DFT results

A surface N atom (bonded to 2 Si, and to C of the adsorbate; 0.2 Å below the adsorbate-free surface's top heavy atom) beside intact adsorbed HCOOH on bare (0001) face of beta-Si3N4 (0.67 nm⁻² coverage) was studied in PBEsol ΔSCF on r²SCAN+rVV10 geometries (remark: its lab check passed, but had no case like this; the surface is metastable, as it has a lower form; at best metastable, as a reacted form is lower), where its core-level N 1s binding energy (from the vacuum level of the adsorbate-free surface, calibrated to one measured line) equals 404.01 eV and its core-level N 1s binding-energy shift (relative to the substrate's own line) equals 1.19 eV.